r2SCAN predicts that Al2 O6 Te1 in P-31m has a bulk modulus of 249 GPa.
r2SCAN+U gives Ge7 O32 Pd1 V8 in Fmm2 a formation energy of -2.1 eV/atom.
r2SCAN predicts that Ge3 P1 Si12 Zr8 in Pmm2 has a volume of 17 Å³/atom.
r2SCAN+rVV10 gives ordered Mg0.25Cd0.75S in Pm-3m a volume of 20 Å³/atom.
r2SCAN predicts that Cu2Nb7TcO20F in Cm has a shear modulus of 76 GPa and a Young's modulus of 203 GPa.
HSE06 predicts that Mg2Cr8Ir4Pd9Ag in Pm has a computed band gap of 0.0 eV.
HSE06 predicts that zinc-blende cadmium(II) oxide has a computed least direct gap of 0.99 eV and a computed band gap with spin-orbit coupling of 0.97 eV. In the lab, CdO (Fm-3m) shows an optical gap of 2.5 eV. In the lab, CdO (rocksalt, Fm-3m) shows a smallest direct gap of 2.3 eV (optical band gap).
HSE06 gives B1 Cd15 Cu8 Hg1 In7 S32 in P1 a magnetic moment of 0.0 μB/atom.